Calculated properties

- Sc₂Al(10-10) surface (P6₃/mmc), film 4.2 angstroms in thickness: DFT (r2SCAN) mean nearest-neighbour (NN) spacing 2.849 Å, height difference between the highest and lowest nuclei in the film 3.133 Å, min. internuclear distance 2.730 Å